First-principles data

isolated neutral Ca–Xe diatomic system, lowest electronic state found, relative to the separate atoms | scalar-relativistic Hartree-Fock (remark: not checked against measurements) | interaction energy at a separation of 2 Å: 9.583 eV | interaction energy at a separation of 2.2 Å: 5.437 eV | interaction energy at a separation of 2.4 Å: 3.171 eV | interaction energy at a separation of 2.6 Å: 1.938 eV | interaction energy at a separation of 2.8 Å: 1.257 eV | interaction energy at a separation of 3 Å: 0.864 eV
an isolated pair of neutral Mo and Pt atoms, lowest electronic state found, relative to the separate atoms | scalar-relativistic ωB97M-V (remark: not checked against measurements; lacks spin-orbit coupling, which matters here) | interaction energy at a separation of 1.1 Å: 149.2 eV | interaction energy at a separation of 1.2 Å: 91.50 eV | interaction energy at a separation of 1.3 Å: 55.80 eV | interaction energy at a separation of 1.4 Å: 33.31 eV | interaction energy at a separation of 1.5 Å: 19.37 eV | interaction energy at a separation of 1.6 Å: 10.78 eV
isolated neutral Ti–Re diatomic system, lowest electronic state found, relative to the separate atoms | scalar-relativistic ωB97M-V (remark: not checked against measurements; lacks spin-orbit coupling, which matters here) | interaction energy at a separation of 1 Å: 126.7 eV | interaction energy at a separation of 1.1 Å: 74.52 eV | interaction energy at a separation of 1.2 Å: 42.86 eV | interaction energy at a separation of 1.3 Å: 23.50 eV | interaction energy at a separation of 1.4 Å: 11.95 eV | interaction energy at a separation of 1.5 Å: 5.398 eV
an isolated pair of neutral He and Sc atoms, lowest electronic state found, relative to the separate atoms | scalar-relativistic Hartree-Fock (remark: not checked against measurements) | interaction energy at a separation of 1.2 Å: 8.035 eV | interaction energy at a separation of 1.3 Å: 5.475 eV | interaction energy at a separation of 1.4 Å: 3.775 eV | interaction energy at a separation of 1.5 Å: 2.661 eV | interaction energy at a separation of 1.6 Å: 1.937 eV | interaction energy at a separation of 1.8 Å: 1.153 eV
isolated neutral H–I diatomic system, lowest electronic state found, relative to the separate atoms | scalar-relativistic ωB97M-V (remark: not checked against measurements) | interaction energy at a separation of 0.6 Å: 75.21 eV | interaction energy at a separation of 0.7 Å: 45.58 eV | interaction energy at a separation of 0.8 Å: 27.10 eV | interaction energy at a separation of 0.9 Å: 15.27 eV | interaction energy at a separation of 1 Å: 7.706 eV | interaction energy at a separation of 1.1 Å: 2.923 eV
isolated neutral Y–W diatomic system, lowest electronic state found, relative to the separate atoms | scalar-relativistic ωB97M-V (remark: not checked against measurements; lacks spin-orbit coupling, which matters here) | interaction energy at a separation of 1.1 Å: 138.9 eV | interaction energy at a separation of 1.2 Å: 87.18 eV | interaction energy at a separation of 1.3 Å: 54.39 eV | interaction energy at a separation of 1.4 Å: 33.28 eV | interaction energy at a separation of 1.5 Å: 19.82 eV | interaction energy at a separation of 1.6 Å: 11.36 eV
an isolated pair of neutral Be and Si atoms, lowest electronic state found, relative to the separate atoms | scalar-relativistic PBE0 (remark: not checked against measurements) | interaction energy at a separation of 1.2 Å: 11.06 eV | interaction energy at a separation of 1.3 Å: 7.277 eV | interaction energy at a separation of 1.4 Å: 4.541 eV | interaction energy at a separation of 1.5 Å: 2.337 eV | interaction energy at a separation of 1.6 Å: 0.725 eV | interaction energy at a separation of 1.8 Å: -1.014 eV
an isolated pair of neutral Ni and Zr atoms, lowest electronic state found, relative to the separate atoms | scalar-relativistic LDA (remark: not checked against measurements) | interaction energy at a separation of 0.25 Å: 11304.5 eV | interaction energy at a separation of 0.3 Å: 7310.0 eV | interaction energy at a separation of 0.35 Å: 4874.1 eV | interaction energy at a separation of 0.4 Å: 3395.6 eV | interaction energy at a separation of 0.45 Å: 2420.3 eV | interaction energy at a separation of 0.5 Å: 1763.0 eV
isolated neutral Cr–Lu diatomic system, lowest electronic state found, relative to the separate atoms | scalar-relativistic PBE0 (remark: not checked against measurements) | interaction energy at a separation of 0.3 Å: 9452.1 eV | interaction energy at a separation of 0.35 Å: 6279.5 eV | interaction energy at a separation of 0.4 Å: 4256.1 eV | interaction energy at a separation of 0.45 Å: 2946.4 eV | interaction energy at a separation of 0.5 Å: 2093.5 eV | interaction energy at a separation of 0.6 Å: 1126.3 eV
isolated neutral Cl–Rh diatomic system, lowest electronic state found, relative to the separate atoms | scalar-relativistic MP2 (remark: not checked against measurements) | interaction energy at a separation of 0.3 Å: 5437.3 eV | interaction energy at a separation of 0.35 Å: 3776.7 eV | interaction energy at a separation of 0.4 Å: 2628.6 eV | interaction energy at a separation of 0.45 Å: 1879.5 eV | interaction energy at a separation of 0.5 Å: 1381.7 eV | interaction energy at a separation of 0.6 Å: 794.0 eV
isolated neutral Kr–Ir diatomic system, lowest electronic state found, relative to the separate atoms | scalar-relativistic PBE0 (remark: not checked against measurements) | interaction energy at a separation of 0.8 Å: 590.3 eV | interaction energy at a separation of 0.9 Å: 364.0 eV | interaction energy at a separation of 1 Å: 227.3 eV
an isolated pair of neutral He and Pt atoms, lowest electronic state found, relative to the separate atoms | scalar-relativistic ωB97M-V (remark: not checked against measurements; lacks spin-orbit coupling, which matters here) | interaction energy at a separation of 2 Å: 0.303 eV | interaction energy at a separation of 2.2 Å: 0.172 eV | interaction energy at a separation of 2.4 Å: 0.105 eV | interaction energy at a separation of 2.6 Å: 0.069 eV
isolated neutral Kr–Xe diatomic system, lowest electronic state found, relative to the separate atoms | scalar-relativistic LDA (remark: the same calculation in r2SCAN missed its lab check on noble gases' repulsion below 80 eV) | interaction energy at a separation of 1.3 Å: 88.87 eV | interaction energy at a separation of 1.4 Å: 63.72 eV | interaction energy at a separation of 1.5 Å: 46.41 eV | interaction energy at a separation of 1.6 Å: 34.46 eV | interaction energy at a separation of 1.8 Å: 19.55 eV | interaction energy at a separation of 2 Å: 10.99 eV
isolated neutral O–As diatomic system, lowest electronic state found, relative to the separate atoms | scalar-relativistic CCSD(T) (remark: not checked against measurements) | interaction energy at a separation of 1 Å: 33.62 eV | interaction energy at a separation of 1.1 Å: 16.03 eV | interaction energy at a separation of 1.2 Å: 5.826 eV | interaction energy at a separation of 1.3 Å: 0.119 eV | interaction energy at a separation of 1.4 Å: -2.881 eV
an isolated pair of neutral B and Zr atoms, lowest electronic state found, relative to the separate atoms | scalar-relativistic Hartree-Fock (remark: not checked against measurements) | interaction energy at a separation of 1.5 Å: 3.332 eV | interaction energy at a separation of 1.6 Å: 1.961 eV | interaction energy at a separation of 1.8 Å: -0.365 eV
isolated neutral P–Y diatomic system, lowest electronic state found, relative to the separate atoms | scalar-relativistic CCSD(T) (remark: not checked against measurements; less sure, as one determinant describes the pair poorly) | interaction energy at a separation of 1.4 Å: 21.12 eV
isolated neutral Ba–Au diatomic system, lowest electronic state found, relative to the separate atoms | scalar-relativistic LDA (remark: not checked against measurements) | interaction energy at a separation of 1.5 Å: 35.95 eV | interaction energy at a separation of 1.6 Å: 22.56 eV | interaction energy at a separation of 1.8 Å: 7.917 eV | interaction energy at a separation of 2 Å: 1.296 eV | interaction energy at a separation of 2.2 Å: -1.673 eV | interaction energy at a separation of 2.4 Å: -2.977 eV
isolated neutral N–Au diatomic system, lowest electronic state found, relative to the separate atoms | scalar-relativistic ωB97M-V (remark: not checked against measurements) | interaction energy at a separation of 1.8 Å: -1.548 eV
isolated neutral Cd–Os diatomic system, lowest electronic state found, relative to the separate atoms | scalar-relativistic CCSD(T) (remark: not checked against measurements) | interaction energy at a separation of 0.9 Å: 442.9 eV | interaction energy at a separation of 1 Å: 276.1 eV
isolated neutral Ni–In diatomic system, lowest electronic state found, relative to the separate atoms | scalar-relativistic ωB97M-V (remark: not checked against measurements) | interaction energy at a separation of 0.7 Å: 627.9 eV | interaction energy at a separation of 0.8 Å: 382.4 eV | interaction energy at a separation of 0.9 Å: 241.1 eV | interaction energy at a separation of 1 Å: 153.9 eV | interaction energy at a separation of 1.1 Å: 98.40 eV | interaction energy at a separation of 1.2 Å: 62.51 eV
isolated neutral Tc–Hf diatomic system, lowest electronic state found, relative to the separate atoms | scalar-relativistic ωB97M-V (remark: not checked against measurements) | interaction energy at a separation of 0.35 Å: 10340.1 eV | interaction energy at a separation of 0.4 Å: 7073.4 eV | interaction energy at a separation of 0.45 Å: 4945.9 eV | interaction energy at a separation of 0.5 Å: 3470.5 eV | interaction energy at a separation of 0.6 Å: 1820.5 eV | interaction energy at a separation of 0.7 Å: 1029.9 eV
isolated neutral Na–W diatomic system, lowest electronic state found, relative to the separate atoms | scalar-relativistic PBE0 (remark: not checked against measurements) | interaction energy at a separation of 0.6 Å: 644.3 eV | interaction energy at a separation of 0.7 Å: 368.7 eV | interaction energy at a separation of 0.8 Å: 224.6 eV
an isolated pair of neutral Si and Pt atoms, lowest electronic state found, relative to the separate atoms | scalar-relativistic ωB97M-V (remark: not checked against measurements; lacks spin-orbit coupling, which matters here) | interaction energy at a separation of 0.9 Å: 194.8 eV | interaction energy at a separation of 1 Å: 120.4 eV | interaction energy at a separation of 1.1 Å: 73.70 eV | interaction energy at a separation of 1.2 Å: 44.40 eV | interaction energy at a separation of 1.3 Å: 25.61 eV | interaction energy at a separation of 1.4 Å: 13.66 eV
isolated neutral S–Fe diatomic system, lowest electronic state found, relative to the separate atoms | scalar-relativistic ωB97M-V (remark: not checked against measurements) | interaction energy at a separation of 0.2 Å: 7957.4 eV | interaction energy at a separation of 0.25 Å: 5039.1 eV | interaction energy at a separation of 0.3 Å: 3293.2 eV | interaction energy at a separation of 0.35 Å: 2237.1 eV | interaction energy at a separation of 0.4 Å: 1562.0 eV | interaction energy at a separation of 0.45 Å: 1118.5 eV